DFT results

| Formula | Space group | System | Method | Remark | Result |
|---|---|---|---|---|---|
| GaInZnO4 | R3m, rhombohedral | Ti(In), best-case growth conditions for incorporation, μ_Ti = -3.92 eV and μ_In = -0.02 eV with the elemental standard states as zero | r2SCAN with HSE06 band edges + a polaron self-interaction correction | not checked against measurements | E_f(q = 0, EF = E_VBM) 0.60 eV |
| S⁺ fragment ion production via e⁻ + WSCl → WCl + S⁺ + 2e⁻ in the gas phase | - | - | r2SCAN-D4//ωB97X-D3(BJ) | not checked against measurements | thermochemical reaction threshold ΔE(0 K) 16.03 eV |
| Ru(0001)-(1×1)-H with H in fcc sites | - | H2 adsorbed, 1.01 nm² supercell | transition-state theory on r2SCAN+rVV10 | not checked against measurements | log10 of the desorption prefactor of the molecularly adsorbed species in s⁻¹ at 250 °C 11.2; lg(k_des/s⁻¹), molecular desorption, T = 150 °C 11.7; lg(k_des/s⁻¹), molecular desorption, T = 250 °C 11.7; lg(k_des/s⁻¹), molecular desorption, T = 350 °C 11.6; lg(k_des/s⁻¹), molecular desorption, T = 450 °C 11.5 |
| amorphous In-Ga oxide (In:Ga = 1:1) | - | O atom (bonded to 1 In and 2 Ga; 3.85 Å from the defect) at an O vacancy (charge +2; the missing O was bonded to 1 In and 3 Ga; nearest metals In at 2.0 Å, Ga at 2.3 Å, Ga at 2.5 Å, Ga at 2.6 Å and Ga at 2.9 Å) | LAK on r2SCAN geometries | such values missed their lab check; a learned potential made the glass | C_Q(¹⁷O) 4.00 MHz |
| cleavage of cyclo[C(CH2CH3)(SiH3)CHCHCHCH]* into (EtCp)* and SiH3* on the Si-terminated (011) facet of IrSi (cell edges b < a < c) | - | - | r2SCAN+rVV10//rev-vdW-DF2 | the same calculation in rev-vdW-DF2 missed its lab check; a much lower path may exist; it probably has a faster way to split; further bonds break past the saddle | ETS − EIS, with the adsorbed reactant as initial state 1.57 eV; transition-state energy relative to the gas-phase reactant -0.54 eV |
| V_O defect in the interface region of a-HfO2 on a-In3GaZn2O8 | - | distance to interface 2 = 5.5 Å, in a-HfO2, Hf coordination number 3 | HSE06 | one site in one model; one charge is only metastable; not converged with the cell's size; a lower structure may be missing; this method missed its lab check | thermodynamic transition level ε(+2/0) relative to the valence band maximum of amorphous In3GaZn2O8 4.14 eV; (+2/0) charge transition level below the CBM of amorphous In3GaZn2O8 -1.88 eV; thermodynamic transition level ε(+2/0) relative to the valence band maximum of amorphous HfO2 4.05 eV; (+2/0) charge transition level below the CBM of amorphous HfO2 1.50 eV |
| N2H4/(2×2)-O/Ir(111) with a quarter monolayer of fcc-site O | - | not dissociated, surface concentration 0.98E14 cm-2 | rev-vdW-DF2 | - | shortest adsorbate–surface N–Ir distance 2.15 Å |
| amorphous 1:3:2 indium-gallium-zinc oxide | - | Zn atom (bonded to 4 O; 3.52 Å from the defect) at an O vacancy holding one H (charge +1; as H on metal; the missing O was bonded to 3 Ga; nearest metals Ga at 1.7 Å, Ga at 1.9 Å, Ga at 2.0 Å, Zn at 3.5 Å and Zn at 3.5 Å) | LAK on r2SCAN geometries | such values missed their lab check; a learned potential made the glass; the sign means little, as η is near 1 | ⁶⁷Zn NMR quadrupolar coupling parameter C_Q -6.6 MHz |